Simulation summary

crystal	space group	case	theory	HSE06+SOC band gap of the bands used [eV]
chalcopyrite silver indium sulfide	I-42d	temperature: 600, bands: hse06, carriers: holes, doping: 19	r2SCAN's bands fitted to HSE06's (with spin-orbit coupling)	1.49
Au$_{4}$SiSe$_{4}$	I-42m	temperature: 900, bands: hse06, carriers: holes, doping: 19	r2SCAN's bands fitted to HSE06's (with spin-orbit coupling)	0.75
CuSbTe$_{2}$ (copper antimony ditelluride)	Pnma	temperature: 600, bands: hse06, carriers: holes, doping: 19	r2SCAN's bands fitted to HSE06's (with spin-orbit coupling)	0.63
AuZn2InSb8	P21	temperature: 600, bands: hse06, carriers: holes, doping: 19	r2SCAN's bands fitted to HSE06's (with spin-orbit coupling)	0.48
Sn13Te10S3	R3	temperature: 300, bands: hse06, carriers: holes, doping: 19	r2SCAN's bands fitted to HSE06's (with spin-orbit coupling)	0.30
strontium platinum arsenide Sr$_{3}$PtAs$_{2}$	R-3c	temperature: 600, bands: hse06, carriers: electrons, doping: 19	r2SCAN's bands fitted to HSE06's (with spin-orbit coupling)	1.69
potassium gallium antimonide KGaSb$_{4}$	Pnma	temperature: 600, bands: hse06, carriers: holes, doping: 19	r2SCAN's bands fitted to HSE06's (with spin-orbit coupling)	0.71
zinc lead phosphide ZnPbP$_{8}$	P4/nmm	temperature: 600, bands: hse06, carriers: holes, doping: 19	r2SCAN's bands fitted to HSE06's (with spin-orbit coupling)	0.41
Bi$_{4}$Cu$_{3}$ThLaBa	Cc	temperature: 300, bands: hse06, carriers: holes, doping: 19	r2SCAN's bands fitted to HSE06's (with spin-orbit coupling)	0.34
magnesium bismuth nitride Mg$_{3}$BiN	Pm-3m	temperature: 600, bands: hse06, carriers: holes, doping: 19	r2SCAN's bands fitted to HSE06's (with spin-orbit coupling)	0.82
InCsSb$_{2}$As$_{2}$	C222$_{1}$	temperature: 600, bands: hse06, carriers: electrons, doping: 19	r2SCAN's bands fitted to HSE06's (with spin-orbit coupling)	1.50
Sn$_{2}$CuIr$_{2}$Zr$_{2}$Li	R3m	temperature: 600, bands: hse06, carriers: holes, doping: 19	r2SCAN's bands fitted to HSE06's (with spin-orbit coupling)	1.02
GaTe (gallium telluride)	P-3m1	temperature: 600, bands: hse06, carriers: holes, doping: 19	r2SCAN's bands fitted to HSE06's (with spin-orbit coupling)	0.88
indium gallium aluminum nitride InGa$_{12}$AlN$_{14}$	Pmm2	temperature: 300, bands: hse06, carriers: holes, doping: 19	r2SCAN's bands fitted to HSE06's (with spin-orbit coupling)	2.54
Bi$_{4}$Y$_{2}$O$_{8}$Te	P4/mmm	temperature: 900, bands: hse06, carriers: electrons, doping: 19	r2SCAN's bands fitted to HSE06's (with spin-orbit coupling)	0.50
CuMgInTe3	Cm	-	r2SCAN's bands fitted to HSE06's (with spin-orbit coupling)	1.24
BaLa2ZnTe5	I4/mcm	temperature: 900, bands: hse06, carriers: electrons, doping: 19	r2SCAN's bands fitted to HSE06's (with spin-orbit coupling)	0.77
kesterite Ag2ZnGeS4	I-4	-	r2SCAN's bands fitted to HSE06's (with spin-orbit coupling)	2.15
Lu$_{2}$GeI$_{2}$	R-3m	temperature: 900, bands: hse06, carriers: electrons, doping: 19	r2SCAN's bands fitted to HSE06's (with spin-orbit coupling)	0.47
C (carbon)	Immm	-	r2SCAN's bands fitted to HSE06's (with spin-orbit coupling)	1.36
calcium nickel oxide Ca$_{2}$Ni$_{3}$O$_{8}$	C2/m	temperature: 600, bands: hse06, carriers: holes, doping: 19	r2SCAN's bands fitted to HSE06's (with spin-orbit coupling)	2.49
magnesium zinc phosphide MgZn$_{2}$P$_{2}$	P-3m1	temperature: 600, bands: hse06, carriers: electrons, doping: 19	r2SCAN's bands fitted to HSE06's (with spin-orbit coupling)	1.22
scandium nickel arsenide ScNiAs	F-43m	temperature: 300, bands: hse06, carriers: holes, doping: 19	r2SCAN's bands fitted to HSE06's (with spin-orbit coupling)	0.68
Y$_{2}$Te$_{3}$ (yttrium(III) telluride)	Immm	temperature: 300, bands: hse06, carriers: electrons, doping: 19	r2SCAN's bands fitted to HSE06's (with spin-orbit coupling)	0.58